Calculations on an arsenic substitutional on oxygen (2-fold site) in sanmartinite (ZnWO4) (1 in 16) with r2SCAN meta-GGA yield a substitution energy E_sub of 6.26 eV.